* VIrGa (space group I4mm): r2SCAN ρ0λ within the basal plane 13.63 10⁻¹⁶ Ω m², bulk resistivity × MFP, c direction 7.920 10⁻¹⁶ Ω m²
* fluorite-type CoSi2 (space group Fm-3m), +2% biaxial strain in the (001) plane, other dimensions held: PBEsol ρ0λ within the basal plane 9.279 10⁻¹⁶ Ω m², bulk resistivity × MFP, c direction 9.752 10⁻¹⁶ Ω m², E_strain 12.57 meV atom⁻¹, mean in-plane normal stress in the tension-positive convention 7.668 GPa
* Sr₂RhGaN (space group #123): PBEsol ρ0λ within the basal plane 15.43 10⁻¹⁶ Ω m², bulk resistivity × MFP, c direction 7.933 10⁻¹⁶ Ω m², polycrystalline Poisson's ratio ν (Hill average) 0.306, polycrystalline longitudinal sound velocity 4.448 km/s, polycrystalline transverse sound velocity 2.350 km/s, Debye temperature (elastic) 281.3 K
* Ba₂Li (space group #140): PBEsol ρ0λ within the basal plane 24.78 10⁻¹⁶ Ω m², bulk resistivity × MFP, c direction 27.22 10⁻¹⁶ Ω m², polycrystalline Poisson's ratio ν (Hill average) 0.270, polycrystalline longitudinal sound velocity 2.255 km/s, polycrystalline transverse sound velocity 1.266 km/s, Debye temperature (elastic) 116.1 K
* TiPtNi2 (space group P4/mmm): r2SCAN ρ0λ within the basal plane 34.42 10⁻¹⁶ Ω m², bulk resistivity × MFP, c direction 45.23 10⁻¹⁶ Ω m²
* ScIn₃ (space group #139): PBEsol ρ0λ within the basal plane 11.76 10⁻¹⁶ Ω m², bulk resistivity × MFP, c direction 9.521 10⁻¹⁶ Ω m²
* LuSc₂S₃ (space group #164): PBEsol ρ0λ within the basal plane 9.302 10⁻¹⁶ Ω m², bulk resistivity × MFP, c direction 9.915 10⁻¹⁶ Ω m², polycrystalline Poisson's ratio ν (Hill average) 0.278, polycrystalline longitudinal sound velocity 5.725 km/s, polycrystalline transverse sound velocity 3.175 km/s, Debye temperature (elastic) 404.7 K
* MgIr₂In (space group #123): r2SCAN ρ0λ within the basal plane 11.91 10⁻¹⁶ Ω m², bulk resistivity × MFP, c direction 11.26 10⁻¹⁶ Ω m²
* Ga₂AlP₂As (space group #164): PBEsol ρ0λ within the basal plane 10.79 10⁻¹⁶ Ω m², bulk resistivity × MFP, c direction 10.44 10⁻¹⁶ Ω m², polycrystalline Poisson's ratio ν (Hill average) 0.324, polycrystalline longitudinal sound velocity 5.429 km/s, polycrystalline transverse sound velocity 2.770 km/s, Debye temperature (elastic) 359.0 K
* LaPtCuGa (space group R3m): r2SCAN ρ0λ within the basal plane 11.03 10⁻¹⁶ Ω m², bulk resistivity × MFP, c direction 26.08 10⁻¹⁶ Ω m²
* LaNiAl₃ (space group #107): PBEsol ρ0λ within the basal plane 13.26 10⁻¹⁶ Ω m², bulk resistivity × MFP, c direction 14.55 10⁻¹⁶ Ω m², polycrystalline Poisson's ratio ν (Hill average) 0.269, polycrystalline longitudinal sound velocity 5.690 km/s, polycrystalline transverse sound velocity 3.201 km/s, Debye temperature (elastic) 398.3 K
* TaPt3 (space group P4/mmm): r2SCAN ρ0λ within the basal plane 5.205 10⁻¹⁶ Ω m², bulk resistivity × MFP, c direction 14.78 10⁻¹⁶ Ω m²